Simulation summary

Within r²SCAN, Zr2Ni6Si in C2/m is found to have an E_f of -0.57 eV per atom.